Calculated properties

PBEsol predicts that NiIrBa<sub>2</sub>O<sub>6</sub> in I4/mmm (at the lattice parameters of Sr<sub>2</sub>IrNiO<sub>6</sub>) has a spin polarisation of the electronic states near the Fermi level of 39.54 %.
MS-PBEl predicts that VFeSb in P63/mmc (remark: doubtful) has a spin polarisation of the electronic states near the Fermi level of 44.77 % and a largest atomic spin magnetic moment of 1.002 Bohr magnetons.
HSE06 gives CuY<sub>2</sub>Mg in P4mm (at the lattice parameters of MgY<sub>2</sub>Ag) a spin polarisation of the electronic states near the Fermi level of -0.49 % and a largest atomic spin magnetic moment of 0.459 Bohr magnetons.
PBEsol+U predicts that FeMgF<sub>6</sub> in R-3 has a spin polarisation of the electronic states near the Fermi level of 100 % and a largest atomic spin magnetic moment of 3.777 Bohr magnetons.
PBEsol predicts that Mn3Sn2Al in Cmmm (remark: not the ground state; doubtful: two programs disagree under PBEsol) has a spin polarisation of the electronic states near the Fermi level of -30.67 %.
r2SCAN+rVV10 gives MoNbSeTe<sub>3</sub> in P3m1 ((0001) plane strained biaxially by -3%) a spin polarisation of the electronic states near the Fermi level of -14.01 %, a largest atomic spin magnetic moment of 0.501 Bohr magnetons, an energy difference ΔE with respect to the unstrained lattice of 23.42 meV per atom and an average in-plane stress (σ<sub>xx</sub> + σ<sub>yy</sub>)/2 (tensile > 0) of -5.167 GPa.
HSE06 predicts that SrRuNiO6 in P312 has a spin polarisation of the electronic states near the Fermi level of 100 % and a largest atomic spin magnetic moment of 1.265 Bohr magnetons.
r2SCAN gives MoSrF<sub>6</sub> in R-3 a spin polarisation of the electronic states near the Fermi level of 100 % and a largest atomic spin magnetic moment of 1.296 Bohr magnetons.
PBEsol gives In<sub>2</sub>GaZnAu<sub>4</sub>Eu<sub>2</sub> in C222 a spin polarisation of the electronic states near the Fermi level of 63.41 % and a largest atomic spin magnetic moment of 6.766 Bohr magnetons.
r2SCAN gives NbTiY<sub>2</sub>Ge<sub>2</sub> in P-4m2 (remark: doubtful) a spin polarisation of the electronic states near the Fermi level of 42.22 %.
PBEsol gives PdRuF6 in R-3 (-0.5% biaxial strain in the (0001) plane) (remark: doubtful: a missing or small moment may come from starting with too little spin, or none) a spin polarisation of the electronic states near the Fermi level of 14.44 %.
PBEsol predicts that CuAuNi<sub>2</sub> in C2/m has a spin polarisation of the electronic states near the Fermi level of -38.22 %, a frequency of the highest optical mode at Γ in the computed cell of 254.8 cm^-1 and a largest atomic spin magnetic moment of 0.390 Bohr magnetons.
HSE06 predicts that FeIr7 in Fm-3m (at 5 GPa) (remark: not the ground state) has a spin polarisation of the electronic states near the Fermi level of -3.92 % and a largest atomic spin magnetic moment of 3.724 Bohr magnetons.
mBEEF gives LuCo4Au in F-43m a spin polarisation of the electronic states near the Fermi level of -78.23 % and a largest atomic spin magnetic moment of 1.683 Bohr magnetons.
LDA gives Co7Cu in Fm-3m a spin polarisation of the electronic states near the Fermi level of -64.40 % and a largest atomic spin magnetic moment of 1.541 Bohr magnetons.
WC gives CrAu<sub>2</sub>O<sub>2</sub> in P-3m1 a spin polarisation of the electronic states near the Fermi level of 86.78 % and a largest atomic spin magnetic moment of 2.365 Bohr magnetons.
rVV10 predicts that VNbTa<sub>2</sub>S<sub>8</sub> in Pmm2 (remark: doubtful) has a spin polarisation of the electronic states near the Fermi level of -9.62 %.
PBEsol predicts that Nd2Ni2GeSi in P-6m2 has a spin polarisation of the electronic states near the Fermi level of 41.81 % and a largest atomic spin magnetic moment of 3.140 Bohr magnetons.
AM05 predicts that Ni<sub>4</sub>W in R-3m has a spin polarisation of the electronic states near the Fermi level of -53.56 % and a largest atomic spin magnetic moment of 0.519 Bohr magnetons.
r2SCAN gives Au<sub>5</sub>Ag<sub>3</sub>V<sub>2</sub> in Amm2 a spin polarisation of the electronic states near the Fermi level of 18.46 % and a largest atomic spin magnetic moment of 2.209 Bohr magnetons.
HSE06 gives Pt<sub>3</sub>Ni in Pm-3m (at the lattice parameters of TaPt<sub>3</sub>) (remark: doubtful) a spin polarisation of the electronic states near the Fermi level of -56.41 %.
LDA gives BiFeV in P6<sub>3</sub>/mmc (remark: doubtful) a spin polarisation of the electronic states near the Fermi level of 13.36 % and a largest atomic spin magnetic moment of 0.293 Bohr magnetons.
r2SCAN predicts that Ni10SnGe in C2/m has a spin polarisation of the electronic states near the Fermi level of -52.10 %, a frequency of the highest optical mode at Γ in the computed cell of 294.8 cm^-1 and a largest atomic spin magnetic moment of 0.547 Bohr magnetons.
r2SCAN+D3(BJ) predicts that V<sub>3</sub>Hf<sub>3</sub>C<sub>5</sub>N in P4/mmm (remark: doubtful) has a spin polarisation of the electronic states near the Fermi level of 33.75 %.
r2SCAN predicts that CoPt8 in I4/mmm has a spin polarisation of the electronic states near the Fermi level of -16.95 % and a largest atomic spin magnetic moment of 2.344 Bohr magnetons.
PBEsol gives BaOsAsO6 in P312 (remark: not the ground state) a spin polarisation of the electronic states near the Fermi level of 55.69 %.
PBEsol predicts that FeCuSb in P4/nmm has a spin polarisation of the electronic states near the Fermi level of -13.59 %, a Hill shear modulus of 50.16 GPa, an E<sub>VRH</sub> of 131.6 GPa, a single-crystal elastic constant C11 of 167.8 GPa, a single-crystal elastic constant C12 of 100.7 GPa and a single-crystal elastic constant C13 of 75.75 GPa.
M06-SX gives AuEuGe in P-6m2 a spin polarisation of the electronic states near the Fermi level of 8.99 % and a largest atomic spin magnetic moment of 6.763 Bohr magnetons.
PBEsol gives cubic Er₃InO in #221 a spin polarisation of the electronic states near the Fermi level of -93.20 % and a largest atomic spin magnetic moment of 2.417 Bohr magnetons.
r2SCAN+D3(BJ)-ATM predicts that NbTiY<sub>2</sub>Si<sub>2</sub> in P-4m2 has a spin polarisation of the electronic states near the Fermi level of 40.28 % and a largest atomic spin magnetic moment of 0.188 Bohr magnetons.
PBEsol predicts that MoTa<sub>2</sub>HfO<sub>6</sub> in R3 has a spin polarisation of the electronic states near the Fermi level of 5.45 %.
r2SCAN predicts that ZnCoLa in P-6m2 (at the lattice parameters of LaIrZn) has a spin polarisation of the electronic states near the Fermi level of -35.59 % and a largest atomic spin magnetic moment of 1.612 Bohr magnetons.